{"formula": "magnesium silver tin selenide (MgAg2SnSe4)", "sg": "I-42m", "case": "(100) biaxial strain, ε = +0.5%", "xc": "rMS-RPBEl", "volume [Å³/atom]": 28.2}
{"formula": "B2 AlRu", "case": "(110) biaxial strain, ε = -1.5%", "xc": "r2SCAN+SOC", "density of states within about 0.2 eV of the Fermi level [states/eV per atom]": 0.724, "mean Fermi velocity [10⁵ m/s]": 5.884}
{"formula": "InSnPSe", "sg": "P3m1", "xc": "rev-vdW-DF2", "elastic constant C44 [GPa]": 18.32, "Poisson's ratio (Hill average)": 0.241}
{"formula": "In3P2Sb", "sg": "P3m1", "xc": "PBEsol", "bulk modulus [GPa]": 56}